Simulation summary

At the r2SCAN meta-GGA level, rubidium cadmium chloride (RbCdCl3) (space group P6_3mc) (keeping the RbCdBr3 lattice) (remark: doubtful: the cells may differ in a second way, such as a distortion that only some of them made, so their differences needn't come from the stated change) shows a conduction-band effective mass of 0.48 m0.
According to PBE+rVV10L, Ge9Si (space group Imm2) (remark: doubtful: the gap is so narrow that the bands may be inverted) has a conduction-band effective mass of 0.11 m0.
According to r2SCAN meta-GGA, TiO2-II (remark: doubtful) has a conduction-band effective mass of 2.05 m0. Experimentally, TiO2 (anatase, I41/amd) has an electron mass of 1 m_e (single crystal).
According to DFT (PBEsol), Al5P2As2Sb (space group I-4m2) (remark: doubtful) has a conduction-band effective mass of 0.43 m0.
At the PBEsol+D3 level, alpha-cristobalite-like CO2 (-3.6% equibiaxial strain in (001)) shows a conduction-band effective mass of 0.98 m0.
At the r2SCAN meta-GGA level, indium gallium aluminum nitride (InGa2Al3N6) (space group Cm) (+1% [001] uniaxial strain) shows a conduction-band effective mass of 0.24 m0.
At the r2SCAN meta-GGA level, Sn2SiGeO8 (space group Cmmm) shows a conduction-band effective mass of 0.25 m0.
At the RPBE level, Zn2SnGeO6 (space group R3) shows a conduction-band effective mass of 0.20 m0.
At the DFT (PBE) level, Ge3Si3N8 (space group P-6) (+2.4% equibiaxial strain in (0001)) shows a conduction-band effective mass of 0.34 m0.
According to GLLB-SC, tantalum nitride (Ta3N5) (space group Imm2) (+3% biaxial strain parallel to (001), zero out-of-plane strain) has a conduction-band effective mass of 2.00 m0.
According to rev-vdW-DF2, SnGe3Se4 (space group Pm) has a conduction-band effective mass of 0.23 m0.
According to SCAN, LaScO3 (space group R-3c) (at 6 GPa) has a conduction-band effective mass of 1.10 m0.
According to DFT (PBEsol), marcasite-type RuAs2 (space group Pnnm) (-1.5% uniaxial strain along [010]) has a conduction-band effective mass of 0.71 m0.
At the rev-vdW-DF2 level, MoSeTe (space group P-6m2) (P-6m2 chemical order, 7% hetero-pairs) shows a conduction-band effective mass of 0.64 m0.
At the r2SCAN+D3(BJ) level, MgGeSi2O7 (space group C2) shows a conduction-band effective mass of 0.44 m0.
At the DFT (PBE) level, gallium aluminum arsenide (Ga2AlAs3) (space group Imm2) shows a conduction-band effective mass of 0.04 m0.
According to r2SCAN meta-GGA, sillimanite (Al2SiO5) (+0.8% equibiaxial strain in (100)) has a conduction-band effective mass of 0.42 m0.
According to SCC-DFTB (tight binding), C (space group Ia-3) (-1.2% biaxial strain in the (110) plane) has a conduction-band effective mass of 0.54 m0. When unstrained C (diamond, Fd-3m) is measured, the electron mass is 0.386 m_e (single crystal, conductivity, time-resolved cyclotron resonance).
At the DFT (PBEsol) level, ZrO2 (space group P42/nmc) (at 8 GPa) shows a conduction-band effective mass of 0.72 m0.
At the r2SCAN meta-GGA level, cadmium zinc selenide (Cd3ZnSe4) (space group Pm) (+2.4% [100] uniaxial strain, lateral dimensions fixed) shows a conduction-band effective mass of 0.10 m0.
According to AM05, cesium rubidium chloride (Cs5RbCl6) (space group P2/m) has a conduction-band effective mass of 0.36 m0.
At the PBE+D3(BJ) level, tungsten molybdenum sulfide (WMoS4) (space group P-6m2) (-3% equibiaxial strain in (0001)) shows a conduction-band effective mass of 0.45 m0.
According to r2SCAN meta-GGA, LiBiSn2O6 (space group P4/mmm) (remark: doubtful) has a conduction-band effective mass of 0.53 m0.
At the rev-vdW-DF2 level, WMoSe2Te2 (space group P-6m2) (remark: doubtful) shows a conduction-band effective mass of 0.47 m0.